First-principles data

At the PBEsol on rescaled r2SCAN geometries level, the Cu-O pair (Cu on Ru's site and interstitial O) in Ru (P63/mmc) (96-site supercell, 2.83 Å apart, sharing 3 host neighbours, O beside 4 Ru) (remark: not checked against measurements; the interaction reaches far, so further shells and periodic images may matter; may not be converged with the k-mesh) shows a binding energy (positive if they attract) of 0.019 eV.
At the PBEsol on rescaled r2SCAN geometries level, interstitial B paired with Co substituting for Cu in Cu (copper) (Fm-3m) (108-site supercell, 3.06 Å apart, sharing 3 host neighbours, B beside 6 Cu) (remark: not checked against measurements; the lone B has another site of nearly the same energy) shows a binding energy (positive if they attract) of 0.028 eV.